formula; system; functional; remark; quadrupole coupling C_Q of ¹⁷O [MHz]
a-InZnO (In:Zn = 2:1); O atom (bonded to 3 In and 1 Zn at 2.07 to 2.32 Å), defect-free, quenched sample 7; HSE06 on r²SCAN geometries; "such values missed their lab check; a learned potential made the glass"; -4.07
a-InZnO (In:Zn = 1:5); "O atom (bonded to 4 Zn; 3.53 Å from the defect) at an O vacancy (charge +2; the missing O was bonded to 4 Zn; nearest metals Zn at 1.9 Å, Zn at 2.0 Å, Zn at 2.1 Å, Zn at 2.9 Å and Zn at 3.3 Å)"; HSE06 on r²SCAN geometries; "such values missed their lab check; a learned potential made the glass"; -2.65